Computed values

crystal	space group	method	remark	alloy formation enthalpy from the I4mm parent compounds Rb₂WClBr₅ and Rb₂WClI₅ [meV/atom]
Rb₂WClI₂Br₃	Fmm2	DFT-HSE06	doubtful: it includes the strain energy of another functional's geometry	-0.689
Rb₂WClI₄Br	I4mm	DFT-HSE06	doubtful: it includes the strain energy of another functional's geometry	-21.10